First-principles data

At the PBEsol level, TiW3 (space group P2/m) (uniaxial [001] strain of +1.5%) shows an electronic DOS in a window of about ±0.2 eV centered on the Fermi energy of 0.868 states/eV per atom.